DFT results

With HSE06, we obtain for strontium gallium oxide (Sr₃Ga₂O₆) in R3 (carriers: electrons) a HSE06 electron effective mass along the lightest direction of 0.41 m_e, a maximum eigenvalue of the electron effective mass tensor at the HSE06 level of 0.42 m_e, an assured electron DOS mass mde calculated with the HSE06 hybrid functional of 0.41 m_e, a Nv*K* (electrons, HSE06) of 1, an assured Nv*K* for electrons (HSE06) of 1 and a min[E_CB2(k) − E_CB1(k)] for k near the CBM (HSE06) of 1.89 eV.
With HSE06, we obtain for SrGa₂As₂O₇ in Pnma (carriers: electrons) a HSE06 electron effective mass along the lightest direction of 0.69 m_e, a maximum eigenvalue of the electron effective mass tensor at the HSE06 level of 4.12 m_e, an assured electron DOS mass mde calculated with the HSE06 hybrid functional of 2.47 m_e, a Nv*K* (electrons, HSE06) of 2.6, an assured Nv*K* for electrons (HSE06) of 2.6 and a min[E_CB2(k) − E_CB1(k)] for k near the CBM (HSE06) of 0.00 eV.